Q: What does harmonic transition-state theory on RPBE//rev-vdW-DF2 give for the CH<sub>2</sub>CHCHO + O → CH<sub>2</sub>CHCO + OH reaction with all species adsorbed on Ru(0001)?
A: The log10 of the forward rate coefficient in s⁻¹ per surface site at 200 °C, for unit coverages of the reactants is -1.7, the log10 of the forward rate coefficient in s⁻¹ per surface site at 300 °C, for unit coverages of the reactants is 0.8, the log10 of the forward rate coefficient in s⁻¹ per surface site at 400 °C, for unit coverages of the reactants is 2.7 and the log₁₀(k_−1/s⁻¹), reverse step, per site with θ = 1 for each reacting adsorbate, T = 300 °C is 3.9.